Simulation summary

Zr2HfCN2 (C2) by PET-OMAD-S (machine-learned potential) => average volume per atom 12.0 Å³/atom
VTa4TiC4 (C2/m), biaxially strained by -1% in the (001) plane by PET-OMat-S (machine-learned potential) => average volume per atom 12.1 Å³/atom
Fe3Mn (Pmm2), biaxially strained by +0.8% in the (010) plane by PET-OMat-S (machine-learned potential) => average volume per atom 10.3 Å³/atom
Ni3ZrGeSi3 (Pm) by DFT (PBEsol) => average volume per atom 13.9 Å³/atom
Mo2Nb2Hf2C5 (Cm), biaxially strained by +0.8% in the (001) plane by r2SCAN meta-GGA => average volume per atom 12.4 Å³/atom
PbZnSnSe4 (I-4), -1% uniaxial strain along [001] by PET-OMAD-S (machine-learned potential) => average volume per atom 29.9 Å³/atom
SnIn6Au2 (P-3m1), P-3m1 ordering, 33% unlike pairs by PET-MAD-S 1.6 (machine-learned potential) => average volume per atom 25.7 Å³/atom
In6GaAlN8 (Pm), -0.5% biaxial strain in the (001) plane by GFN1-xTB (tight binding) => average volume per atom 16.0 Å³/atom